1. In₂S₃ (C2/m): DFT-r2SCAN mean electron effective mass 0.14 m_e
2. HgNiF₆ (R3̄): r2SCAN+U mean electron effective mass 3.30 m_e
3. SmYNCl₃ (C2/m): DFT-r2SCAN mean electron effective mass 1.80 m_e
4. VPO₄·2H₂O (P2₁/c): r2SCAN+U mean electron effective mass 8.30 m_e
5. Na6H5Cl (C2/m): DFT-r2SCAN mean electron effective mass 0.73 m_e
6. Sb4S5Cl2 (Pnma): r2SCAN+rVV10 mean electron effective mass 0.63 m_e
7. SrTeO₄ (C2/c): DFT-r2SCAN mean electron effective mass 0.48 m_e
8. SiO₂ (R3̄): DFT-r2SCAN mean electron effective mass 0.62 m_e; vs expt.: SiO2 (amorphous): electron mass = 0.5 m_e (film, tunnelling effective mass, thermally grown thin oxide, Fowler-Nordheim tunnelling)
9. YTcO₄Br (C2/m): DFT-r2SCAN mean electron effective mass 3.60 m_e
10. ordered Mg₀.₇₅Zn₀.₂₅Br₂ (R3̄m): r2SCAN+rVV10 mean electron effective mass 0.43 m_e
11. BaCaCdBr₆ (P3̄1c): r2SCAN+rVV10 mean electron effective mass 0.57 m_e
12. Ca₂PbCuF₈ (P1̄): DFT-r2SCAN mean electron effective mass 17.00 m_e
13. Rb₂NbF₇ (C2/c): DFT-r2SCAN mean electron effective mass 31.00 m_e
14. C₂₈H₁₆N₁₀NiS₄ (I4̄): r2SCAN+rVV10 mean electron effective mass 2.50 m_e
15. ScVRh₂Sb₂ (Pmn2₁): DFT-r2SCAN mean electron effective mass 1.40 m_e
16. BaCr4Sb2O12 (I4/m): r2SCAN+U mean electron effective mass 3.80 m_e
17. Ba(NH₃)₂(BH₄)₂ (Pnc2): r2SCAN+rVV10 mean electron effective mass 0.65 m_e
18. Mn(BF4)2 (C2/m): r2SCAN+U+rVV10 mean electron effective mass 28.00 m_e
19. Ba₂InSbTe₅ (Pnma): r2SCAN+rVV10 mean electron effective mass 0.23 m_e
20. Li₄GeIrO₆ (C2): DFT-r2SCAN mean electron effective mass 16.00 m_e
21. C₄H₆O₆Zn (P2₁/c): r2SCAN+rVV10 mean electron effective mass 2.80 m_e
22. RbCoScCl6 (C2): r2SCAN+U+rVV10 mean electron effective mass 25.00 m_e
23. C19H16ClRh (C2): r2SCAN+rVV10 mean electron effective mass 14.00 m_e
24. SrLuCuSeS₂ (Cmcm): DFT-r2SCAN mean electron effective mass 0.64 m_e
25. Ba2SrAs4 (Fdd2): r2SCAN+rVV10 mean electron effective mass 0.52 m_e
26. C16H11AgF2N3O2P (P-1): r2SCAN+rVV10 mean electron effective mass 2.40 m_e
27. Na₂LiAsSe₄ (I4̄): r2SCAN+rVV10 mean electron effective mass 0.72 m_e
28. CsRb₂VO₄ (Pmn2₁): DFT-r2SCAN mean electron effective mass 0.75 m_e
29. Ag3PO4 (Pmn21): DFT-r2SCAN mean electron effective mass 0.42 m_e
30. Ba4PCl5 (Immm): r2SCAN+rVV10 mean electron effective mass 0.56 m_e
31. C₁₂H₁₂F₄O₈Zn (P1̄): r2SCAN+rVV10 mean electron effective mass 4.10 m_e
32. C₁₀H₉BrO₂ (P1̄): r2SCAN+rVV10 mean electron effective mass 2.70 m_e